Calculations on CaSiAs2 (I-42d) with AM05 yield a ΔEf of -0.55 eV atom⁻¹.
With TASK, we obtain for ordered Mg₀.₇₅Cd₀.₂₅O (R3̄m) a computed minimum vertical band gap of 3.816 eV.
Calculations on Nb₂Mo₂CN₃ (P3m1) with PET-MAD-S 1.6 (machine-learned potential) yield a minimum optical phonon frequency ω_min at the Γ point (imaginary modes negative) of 113.8 cm⁻¹.
With r²SCAN+rVV10, we obtain for PtCu₂ (C2/m) an atomic volume of 12.7 Å³/atom.
With PBEsol, we obtain for EuMg₂Ag (Cmcm) a net magnetization of 1.77 μB per atom.
With LDA, we obtain for CsSnCl₃ (I4/mcm) an elastic constant C13 of 21.16 GPa, an elastic constant C33 of 65.67 GPa, an elastic constant C44 of 3.17 GPa and a Poisson's ratio (Hill) of 0.384.
With HSE06, we obtain for ScHf3Ti2 (Amm2) a ΔEf of 0.04 eV atom⁻¹.
Calculations on Ag4NiAu (P4/mmm) with LDA yield a computed band gap Eg of 0.00 eV.
With WC, we obtain for BeZnTe2 (Pmn21) an electron band mass of 0.38 mₑ.
With r2SCAN, we obtain for ordered Sn₀.₂₅Ge₀.₇₅S₀.₂₅Te₀.₇₅ (Pm) (remark: without LO-TO splitting) a highest Γ-point phonon frequency of 223 cm⁻¹.
With r²SCAN+SOC, we obtain for Zr₂Se (P6₃/mmc) (remark: doubtful: it includes the strain energy of another functional's geometry) a ΔEf of -1.02 eV atom⁻¹.
With r2SCAN, we obtain for BaCdOSe (P6₃mc) (on the lattice of BaCdOS) an average distance from each atom to its closest neighbor of 2.352 Å and an average Se-site bond length (3 nearest neighbors) of 2.637 Å.